crystal	space group	system	method	remark	result
ZnS	-	As migration by the interstitial mechanism, zinc-blende, charge +1	CCSD(T) embedded in RPA+	this method missed its lab check	3D migration barrier 0.81 eV
fcc Al	Fm$\bar{3}$m, no. 225	V$_{Al}$-mediated W$_{Al}$ diffusion	DFT (r2SCAN)	-	3D migration barrier 2.75 eV; highest transition-state energy among solute hops 2.75 eV; diffusional activation energy 3.43 eV; formation energy of a vacancy 0.79 eV; vacancy–solute binding energy (positive values indicate attraction) 0.10 eV